{"compound": "α-cristobalite SiO₂(101) with a single-silanol density of 4.9 nm⁻²", "system": "band of the Si-O stretch of OH bonded to Si (mixed with the bend of OH bonded to Si; motion of the slab's own bonds; the lower in wavenumber of 2 such; 2 modes per cell) at the reacting site before the step O-SiMe3* + ZrCp(NMe2)3 → O-Zr(C5H5)(NMe2)2* + SiMe3(NMe2) (earlier: SiMe3(NMe2) binds at O-H and loses NMe2 as HNMe2), 1.6 nm² per periodic cell", "method": "GGA-PBEsol", "remark": "not checked against measurements; rough, from few k-points", "sum of the two in-plane components of the infrared intensity per cell [km/mol]": 300}